Computed values

With HSE06, we obtain for a neutral tellurium vacancy defect (VTe) (site 1 of 2) in Sc8Si3Te4Se (R-3m) (32-atom supercell) a DOS within ~0.4 eV of EF of 0.312 states/eV per atom.
Calculations on HfZr7N8 (P-6m2) with HSE06 yield a DOS within ~0.4 eV of EF of 0.204 states/eV per atom, a Voigt–Reuss–Hill shear modulus of 165.3 GPa, an isotropic Young's modulus in the Voigt–Reuss–Hill (VRH) scheme of 412.1 GPa, an elastic tensor component C11 of 530.5 GPa, an elastic tensor component C12 of 151.9 GPa and an elastic tensor component C13 of 122.6 GPa.
With MS-PBEl, we obtain for indium at the silver position (InAg) in MgY3Ag4 (P4/mmm) (site fraction 1/16) a DOS within ~0.4 eV of EF of 0.660 states/eV per atom.
With PBEsol, we obtain for Mg substituting for Cu in Ca2CuO3 (Immm) (1 in 5) a DOS within ~0.4 eV of EF of 0.129 states/eV per atom.
Calculations on TaPt6Al (P4/mmm) with rVV10 yield a DOS within ~0.4 eV of EF of 0.330 states/eV per atom.
With PBEsol, we obtain for silver at the palladium position (AgPd) in TaPdCu4 (F-43m) (site fraction 1/4) a DOS within ~0.4 eV of EF of 0.447 states/eV per atom.
Calculations on TiRe3Pd10Cu2 (Pmmm) with r2SCAN yield a DOS within ~0.4 eV of EF of 0.738 states/eV per atom, a spin polarization around the Fermi energy of 15.17 % and a maximum spin magnetic moment on a single atom of 2.708 Bohr magnetons.
Calculations on Y4AlS3 (Cmmm) with HISS yield a DOS within ~0.4 eV of EF of 0.280 states/eV per atom.